Computed values

At the PBEsol level, a neutral Mn vacancy in MnCoB2 (I-4m2) (32-atom cell) shows a density of states within about 0.4 eV of the Fermi level of 0.684 states/eV per atom, a spin polarisation near the Fermi level of 11.79 %, a net spin moment of the cell of 8.299 μB and a largest spin moment on one atom of 1.434 μB.

According to PBEsol, Zr substituting for Ti (Zr(Ti)) in half-Heusler TiFeSb (1 in 8) has a density of states within about 0.4 eV of the Fermi level of 0.950 states/eV per atom, a spin polarisation near the Fermi level of -59.62 %, a net spin moment of the cell of 7.448 μB and a largest spin moment on one atom of 1.161 μB.

At the LDA level, Pb substituting for In (next to 6 Te) in In2GaTe2Se (P3m1) (25% Pb) shows a density of states within about 0.4 eV of the Fermi level of 0.362 states/eV per atom.

According to LDA, a neutral missing N atom (V(N)) (next to 4 Sc and 2 Ti) in orthorhombic ScTiN2 (Pmmn, No. 59) (32-atom cell) has a density of states within about 0.4 eV of the Fermi level of 0.316 states/eV per atom.

According to r²SCAN+rVV10, Cu3Sn (P63/mmc) has a density of states within about 0.4 eV of the Fermi level of 0.251 states/eV per atom.

According to PBE, a neutral missing O atom (V(O)) (site 3 of 4) in orthorhombic W2ReO9 (Cmmm, No. 65) (24-atom cell) (remark: doubtful) has a density of states within about 0.4 eV of the Fermi level of 0.315 states/eV per atom.

According to RPBE, orthorhombic ordered IrGe0.5Si0.5 (Pmm2, No. 25) has a density of states within about 0.4 eV of the Fermi level of 0.452 states/eV per atom.

At the PBE level, Pd substituting for Au (Pd(Au)) in orthorhombic AuAgHg2 (Pmm2, No. 25) (under -1.5% of biaxial strain in the (001) plane (on the ordered crystal's own axes), 25% Pd) shows a density of states within about 0.4 eV of the Fermi level of 0.315 states/eV per atom.

At the PBEsol level, Ga substituting for Li in LiFeAs (P4/nmm) (25% Ga) shows a density of states within about 0.4 eV of the Fermi level of 0.619 states/eV per atom, a net spin moment of the cell of 0.001 μB, a largest spin moment on one atom of 0.000 μB and a spin polarisation near the Fermi level of -2.28 %.

According to PBEsol, orthorhombic MoB4 (molybdenum tetraboride) (Immm, No. 71) has a density of states within about 0.4 eV of the Fermi level of 0.104 states/eV per atom.

At the vdW-DF-cx level, rhombohedral NbMoS4 (R3m, No. 160) shows a density of states within about 0.4 eV of the Fermi level of 0.361 states/eV per atom.

According to r2SCAN, In substituting for Pt (In(Pt)) in cubic Laves phase CaPt2 (1 in 16) has a density of states within about 0.4 eV of the Fermi level of 0.508 states/eV per atom.